Calculated properties

monoclinic C3H9Cl2CuNO2 (space group P21/c) was studied in r²SCAN+rVV10, where its distance between the nearest hydrogen and oxygen atoms equals 0.98 angstrom, its distance between the nearest hydrogen and carbon atoms equals 1.09 angstrom, its distance between the nearest carbon and oxygen atoms equals 1.26 angstrom, its distance between the nearest nitrogen and carbon atoms equals 1.32 angstrom, its distance between the nearest copper and oxygen atoms equals 1.96 angstrom and its distance between the nearest hydrogen and chlorine atoms equals 2.14 angstrom.